Calculations on Ti$_{3}$Rh (001) (Cmcm) (d$_{slab}$ = 13.1 Å) with DFT (PBEsol) yield an electronic DOS in a window of about ±0.2 eV centered on the Fermi energy of 1.226 states/eV per atom.
With HISS+SOC, we obtain for Zr$_{2}$ZnN (11-20) (R-3m) (d$_{slab}$ = 6.5 Å) an electronic DOS in a window of about ±0.2 eV centered on the Fermi energy of 0.509 states/eV per atom.
With SG4, we obtain for Sc$_{3}$Ir$_{2}$Zn (110) (P4/mmm) (d$_{slab}$ = 9.0 Å) (remark: doubtful) an electronic DOS in a window of about ±0.2 eV centered on the Fermi energy of 0.725 states/eV per atom.
Calculations on Mg$_{3}$PtAl$_{3}$Ge$_{2}$ (P-62m) with v2-sregTM yield an electronic DOS in a window of about ±0.2 eV centered on the Fermi energy of 0.212 states/eV per atom.